Calculated properties

We ran SevenNet-0+D3(BJ) (machine-learned potential) on B3 magnesium oxide and found that its bulk modulus is 124 GPa. In experiments on MgO (periclase, Fm-3m), the bulk modulus is 162.8 GPa (298 K, adiabatic, Voigt-Reuss-Hill average).